First-principles data

Calculations on AlZr2C(11-20) surface [R-3m] (9.9 Å film) with HSEsol yield a N(E) within ~0.2 eV of E_F of 0.534 states/eV per atom.
Calculations on the (001) surface of Au3CuIn [Pmmn] (15.6 Å film) with HSE06 yield a N(E) within ~0.2 eV of E_F of 0.346 states/eV per atom.
Calculations on Zr4Mn [I4/m] with v2-sregTM yield a N(E) within ~0.2 eV of E_F of 1.050 states/eV per atom.
Calculations on Al3AuRu2(110) surface [P4/mmm] (6.5 Å film) with HSE06 (remark: doubtful) yield a N(E) within ~0.2 eV of E_F of 0.352 states/eV per atom.
Calculations on TiV3 [P4/nmm] with r2SCAN+rVV10 yield a N(E) within ~0.2 eV of E_F of 1.635 states/eV per atom.
With HSE12s, we obtain for the (100) surface of SrMgZnGa2 [I-4m2] (6.5 Å film) a N(E) within ~0.2 eV of E_F of 0.534 states/eV per atom.
Calculations on AlHf6As2 [P-62m] with rev-vdW-DF2 yield a N(E) within ~0.2 eV of E_F of 0.282 states/eV per atom.
Calculations on Fe2O3(0001) surface [R-3c] (6.6 Å film) with r2SCAN yield a N(E) within ~0.2 eV of E_F of 0.556 states/eV per atom, a near-E_F spin polarization of -46.74 % and a highest spin moment of any atom of 3.730 μ_B.